First-principles data

[perturbation theory (r2SCAN)] Se2S (C2), temperature: 600, bands: hse06, carriers: electrons, doping: 19: high-frequency dielectric constant used as input to AMSET = 8.2
[HSE06] Lu2MgTiO6 (P21/c): calculated VBM–CBM gap = 5.0 eV
[Boltzmann equation in PET-MAD, on a structure that the potential relaxed and DFT didn't] LaBe₂SbO₆ (R3̄), temperature: 300, grain: 20: direction-averaged κ_L for 20 nm grains at 300 K from the phonon BTE with an MLIP = 3.12 W/(m K)
[r2SCAN] AlAsO₄ (I4₁md), temperature: 300, grain: 20: lattice thermal conductivity along the most conductive direction at 300 K (BTE, r2SCAN) = 31.23 W/(m K), average lattice thermal conductivity κ_L at 300 K without isotope scattering (Boltzmann transport equation, r2SCAN) = 27.99 W/(m K), τ_4ph⁻¹/τ_tot⁻¹ for heat-carrying modes (r2SCAN-BTE, T = 300 K) = 2.6 %, r2SCAN BTE mean free path Λ_50 at 50% thermal conductivity accumulation at 300 K = 78.2 nm, lattice contribution to the thermal conductivity along a at 300 K (Boltzmann transport, r2SCAN functional) = 26.33 W/(m K), phonon thermal conductivity along b at 300 K from r²SCAN Boltzmann transport calculations = 26.33 W/(m K)
[r2SCAN+rVV10] BaV₂O₆ (C2/m), (001) surface: ionization potential (IP) = 6.6 eV
[r2SCAN, with independent particles] Ta₂Ni₄Al (R3̄m): k_film(365 nm) = 2.76, film refractive index at 365 nm = 3.04
[r2SCAN+rVV10] CsCuAl₂Te₄ (Ama2): energy above the lowest-energy combination of other phases = 18 meV atom⁻¹
[HSE06] ScSeS (P1̄): lattice contribution to the a-axis thermal conductivity at 300 K (HSE06 + BTE) = 2.95 W/(m K), lattice thermal conductivity along the b axis at 300 K from the Boltzmann transport equation with HSE06 = 2.98 W/(m K), HSE06 lattice thermal conductivity κ_lat in the c direction at 300 K from the phonon Boltzmann equation = 2.44 W/(m K), thermal-conductivity-weighted median phonon mean free path at 300 K from HSE06 BTE calculations = 12.0 nm, Tr(κ_L)/3 of the isotope-pure crystal at 300 K from the phonon Boltzmann equation with HSE06 = 2.72 W/(m K), HSE06-BTE ratio of four-phonon to total scattering for heat-conducting modes at T = 300 K = 7.8 %
[r2SCAN] KBa₂Sb₂O₇ (I4/mmm): bulk modulus = 115 GPa
[r2SCAN] TiV₂B₂N (Pmmn), spin-orbit: if heavy: line resistivity at 8 nm linewidth and 300 K (square cross-section, r2SCAN with any spin-orbit coupling correction) = 38.9 μΩ·cm
[r2SCAN+rVV10] Pt4Ge3SiTe4 (R3): bulk modulus = 129 GPa
[r2SCAN] Gd₂W₃O₁₂ (Ia3̄d) (remark: the magnetic order is undecided): largest site-resolved magnetic moment = 6.86 μB, saturation magnetization = 0.00 T, min(E_non-FM) − E_FM = 0.0 meV per magnetic atom
[HSE06] NaSmW₂O₈ (I4̄) (remark: 4f levels left out): calculated VBM–CBM gap = 5.5 eV
[HSE06] B2OS2 (P-3m1): total magnetic moment per atom = 0.0 μB/atom
[r2SCAN] Ir3InB (Pm-3m): total magnetic moment per atom = 0.0 μB/atom
[HSE06, intrinsic part, bands filled at 300 K] Li3ScMo2Ir6 (P-3m1): spin Hall conductivity (HSE06) = 304 ħ/e S/cm, σ_SH (HSE06, spin ∥ spin current) = 118 ħ/e S/cm
[r2SCAN] Si₂₀BC₁₈N (Pmm2): bulk modulus = 222 GPa
[r2SCAN] Mg₃GaN (Pm3̄m): mean atomic volume = 15 Å^3/atom
[a photodiode's simulation (drift-diffusion, with HSE06's gap and carriers and r2SCAN's spectrum)] Zn₄Ga₅Al₃O₁₆ (R3̄m), wavelength: 213, thickness: 1000, diameter: 30, bias: 2, gap: HSE06, bands: hse06: PD bandwidth = 30.28 GHz, quantum efficiency under 213 nm illumination = 100 %, bandwidth-efficiency product = 30.28 GHz, saturation photocurrent per unit area = 4371.8 A/cm²
[r2SCAN+rVV10] AgRh₃As₂Se₆ (P1): mean atomic volume = 19 Å^3/atom
[r2SCANh] AgAuGa₂S₄ (Pbam) (remark: without LO-TO splitting): highest Γ-point phonon frequency = 400 cm⁻¹
[HSE06+D3] Al₂BiAs (I4̄2d): calculated VBM–CBM gap = 1.5 eV
[r2SCAN+U] K₂MnV₂O₇ (P4̄2₁m): G = 17 GPa, elastic modulus (E) = 44 GPa
[PBEsol] Sc₃SnN (Pm3̄m): bulk modulus = 118 GPa
[r2SCAN, from the optical spectrum] MnSb₇ (R3̄m): intraband plasma frequency = 5.74 eV
[revTPSS] Sc₂NiRu (Fm3̄m): mean atomic volume = 16 Å^3/atom
[r2SCAN] Cu₆BeAl (Fm3̄m): mean atomic volume = 11 Å^3/atom
[PBEsol] TiPdPb (Pnma): G = 38 GPa, elastic modulus (E) = 103 GPa
[PBEsol] MgSi10C10 (R3m): D_calc = 3.19 g/cm3, energy above the lowest-energy combination of other phases = 22 meV atom⁻¹
[r2SCAN] Cs4NiPdSbP3 (P21/m): D_calc = 4.55 g/cm3, energy above the lowest-energy combination of other phases = 42 meV atom⁻¹, atomisation energy per atom = 3.01 eV atom⁻¹
[r2SCAN] InGa2N3 (Cc): formation enthalpy = -0.4 eV atom⁻¹
[r2SCAN+rVV10] antifluorite Be₂C: formation enthalpy = -0.3 eV atom⁻¹ [experiment: formation enthalpy = -117.2 kJ/mol, or -0.4049 eV/atom (298 K)]